With rMS-RPBEl, we obtain for V_As^× in K3Au3As2 (R-3m, No. 166) (supercell size: 32 atoms, reference: pure elements) (remark: doubtful: it includes the strain energy of another functional's geometry) a ΔE_f of 2.31 eV.
With r2SCAN meta-GGA, we obtain for Ru_Pt^× (site 3 of 3) in Ti2RuPt5 (Pbam, No. 55) (supercell size: 32 atoms, reference: pure elements) a ΔE_f of 0.67 eV.
Calculations on a neutral Cl vacancy in Rb2PdBr4Cl2 (I4/mmm) (36-atom cell, from the pure elements) with GGA-PBEsol yield a ΔE_f of 1.23 eV.
With HSE06 hybrid DFT, we obtain for a neutral K vacancy in K2CuPbN6O12 (Fmmm) (44-atom cell, from the pure elements) (remark: doubtful: it includes the strain energy of another functional's geometry) a ΔE_f of 4.02 eV.